{"formula": "tetragonal TlTaO₂I₂", "sg": "P4/mmm, tetragonal", "xc": "r²SCAN+rVV10", "enthalpy of formation [eV atom⁻¹]": -1.68}
{"formula": "orthorhombic CNCl (cyanogen chloride)", "sg": "Pmmn, orthorhombic", "xc": "r²SCAN+D4", "enthalpy of formation [eV atom⁻¹]": 0.32}
{"formula": "cubic Nd₄CN₃", "sg": "Pm-3m, cubic", "xc": "r²SCAN+rVV10", "enthalpy of formation [eV atom⁻¹]": -1.19}
{"formula": "orthorhombic HoPd₂Pb", "sg": "Pmmn, orthorhombic", "xc": "r2SCAN meta-GGA", "enthalpy of formation [eV atom⁻¹]": -0.76}
{"formula": "PaReO6", "sg": "R-3", "xc": "r2SCAN meta-GGA", "enthalpy of formation [eV atom⁻¹]": -2.53}
{"formula": "hexagonal WSi₂P₄", "sg": "P6₃/mmc, hexagonal", "xc": "r²SCAN+rVV10", "enthalpy of formation [eV atom⁻¹]": -0.29}
{"formula": "trigonal BaMgAsH", "sg": "P3m1, trigonal", "xc": "r2SCAN meta-GGA", "enthalpy of formation [eV atom⁻¹]": -1.00}
{"formula": "trigonal RbCu₃S₂", "sg": "P-3m1, trigonal", "xc": "r²SCAN+rVV10", "enthalpy of formation [eV atom⁻¹]": -0.57}
{"formula": "RbCu4S3", "sg": "P4/mmm", "xc": "r2SCAN meta-GGA", "enthalpy of formation [eV atom⁻¹]": -0.52}
{"formula": "orthorhombic CsCuS", "sg": "Cmcm, orthorhombic", "xc": "r²SCAN+rVV10", "enthalpy of formation [eV atom⁻¹]": -0.85}
{"formula": "trigonal Rb₂SnF₆ (rubidium hexafluorostannate)", "sg": "P-3m1, trigonal", "xc": "r2SCAN meta-GGA", "enthalpy of formation [eV atom⁻¹]": -3.00}
{"formula": "B2 LaMg", "xc": "r2SCAN meta-GGA", "enthalpy of formation [eV atom⁻¹]": -0.12, "experiment": "formation enthalpy = -4.3 kcal/mol (298 K)"}